First-principles data

AlAs$_4$Ga$_2$In (space group Pmm2), +1.6% biaxial strain parallel to (100) | SOGGA | lowest optical phonon at the zone centre (negative if imaginary): 50.80 cm⁻¹
CaCu4In (space group F-43m), +0.75% uniaxial strain along [001] | PET-OMat-S (machine-learned potential) | lowest optical phonon at the zone centre (negative if imaginary): 97.69 cm⁻¹
Cl$_3$Cr (space group R$\bar{3}$c) | r2SCAN meta-GGA | lowest optical phonon at the zone centre (negative if imaginary): 121.8 cm⁻¹
AgAlCu (space group Ama2) | DFT (PBEsol) | lowest optical phonon at the zone centre (negative if imaginary): 81.87 cm⁻¹ | electron-phonon coupling constant λ: 0.294 | electrons' mean free path at 300 K: 17.69 nm
MoNbW$_4$ (space group C2/m), under 6 GPa pressure | r2SCAN meta-GGA | lowest optical phonon at the zone centre (negative if imaginary): 153.9 cm⁻¹
RbBaBi (space group P4/nmm) | r2SCAN meta-GGA | lowest optical phonon at the zone centre (negative if imaginary): 41.68 cm⁻¹ | mean lattice thermal conductivity at 300 K: 1.120 W/(m K) | lattice thermal conductivity across the c axis at 300 K: 1.241 W/(m K) | lattice thermal conductivity along the c axis at 300 K: 0.878 W/(m K) | mean lattice thermal conductivity at 300 K with a single isotope of each element: 1.122 W/(m K)
MgZrIrIn (space group F-43m), -3% uniaxial strain along [110] | r2SCAN meta-GGA | lowest optical phonon at the zone centre (negative if imaginary): 125.6 cm⁻¹ | mean electronic relative permittivity: 18.72 | long-wavelength refractive index (mean over directions): 4.327
Al$_2$As$_3$Ga (space group P31m) | GFN1-xTB (tight binding) | lowest optical phonon at the zone centre (negative if imaginary): 42.32 cm⁻¹
PtTa$_5$ (space group C2/m) | DFT (PBEsol) | lowest optical phonon at the zone centre (negative if imaginary): 103.2 cm⁻¹
Zr4Si2CN (space group P-3m1), on the lattice of Ti4Si2CN | r2SCAN meta-GGA | lowest optical phonon at the zone centre (negative if imaginary): 119.3 cm⁻¹
TaVCu6Zn4 (space group I4/mmm), at 10 gigapascals | MACE-MPA-0 (machine-learned potential) | lowest optical phonon at the zone centre (negative if imaginary): 87.33 cm⁻¹
AlCu (space group Pmmm), cell parameters taken from PtAl | PET-OMAD-S (machine-learned potential) (remark: doubtful: this method may have relaxed the cell to another structure than the given one) | lowest optical phonon at the zone centre (negative if imaginary): 189.6 cm⁻¹
F$_6$LiTlZr (space group P312) | PET-OMat-S (machine-learned potential) | lowest optical phonon at the zone centre (negative if imaginary): 46.03 cm⁻¹
As$_2$O$_3$Zr$_3$ (space group Cmcm) | DFT (PBEsol) | lowest optical phonon at the zone centre (negative if imaginary): -244.5 cm⁻¹
Cd$_4$CsP$_3$ (space group P4/mmm) | PET-OMat-S (machine-learned potential) | lowest optical phonon at the zone centre (negative if imaginary): 29.88 cm⁻¹ | mean lattice thermal conductivity at 300 K: 0.839 W/(m K) | lattice thermal conductivity across the c axis at 300 K: 1.112 W/(m K) | lattice thermal conductivity along the c axis at 300 K: 0.294 W/(m K) | mean lattice thermal conductivity at 300 K with a single isotope of each element: 0.843 W/(m K)
AlAuHf (space group F$\bar{4}$3m) | PBEsol0 | lowest optical phonon at the zone centre (negative if imaginary): 170.0 cm⁻¹
Al$_5$AsP$_3$Sb (space group R3m), cell parameters taken from Ga$_5$P$_3$AsSb | DFT (PBEsol) | lowest optical phonon at the zone centre (negative if imaginary): 43.69 cm⁻¹
chalcopyrite MgN$_2$Si | PET-MAD-S 1.6 (machine-learned potential) | lowest optical phonon at the zone centre (negative if imaginary): 295.8 cm⁻¹
AlAu$_5$ (space group Cmmm) | MACE-MPA-0 (machine-learned potential) | lowest optical phonon at the zone centre (negative if imaginary): 41.94 cm⁻¹
FrKCl2 (space group R-3m) | PET-MAD-S 1.6 (machine-learned potential) | lowest optical phonon at the zone centre (negative if imaginary): 46.31 cm⁻¹
AgGa$_4$V$_2$ (space group I4/mmm) | DFT (PBEsol) | lowest optical phonon at the zone centre (negative if imaginary): -37.76 cm⁻¹
NbOClBr2 (space group C2), -2.4% uniaxial strain along [100] | HSE06+D3(BJ) | lowest optical phonon at the zone centre (negative if imaginary): 44.28 cm⁻¹
Hf$_3$O$_8$Sn (space group P$\bar{4}$3m) | HSE12s+SOC | lowest optical phonon at the zone centre (negative if imaginary): 116.6 cm⁻¹
AsBiPSbTi$_4$ (space group P2/m) | HSE06 hybrid DFT | lowest optical phonon at the zone centre (negative if imaginary): 55.92 cm⁻¹